Computed values

Task: estimate the r²SCAN result for BiAl2Sb in I-42d, no. 122.
Answer: dE_g/dT due to thermal expansion at room temperature -0.15 meV/K, lattice expansion contribution to the zero-point renormalization of the band gap -31 meV and ΔEg(300 K) from thermal expansion (incl. zero-point) -50 meV